Simulation summary

Calculations on the Be–Li complex (Be_i–Li_Ga) in GaN (charge +1, spin 1/2, about Cs symmetry, nucleus: N with 4 Ga at 1.94 to 1.95 Å, 2.97 Å from the atom with the most spin, mean of 2 alike) with hybrid DFT (HSE06) yield a ¹⁴N HFC principal value A_ii (lowest in magnitude) of 0.60 MHz, a ¹⁴N principal hyperfine coupling constant (middle by magnitude) of 0.61 MHz, a largest-magnitude principal value of the ¹⁴N hyperfine tensor of 8.93 MHz and a core-polarization contribution to the ¹⁴N isotropic hyperfine coupling constant of -2.70 MHz.